DFT results

NbLaBa2S6 (C2/m, No. 12) was studied in SevenNet-l3i5 (machine-learned potential), where its volume equals 27.6 Å³/atom.
Within PBE+U, Cs2RbCrO3 (P21/c) is found to have a volume of 23.5 Å³/atom.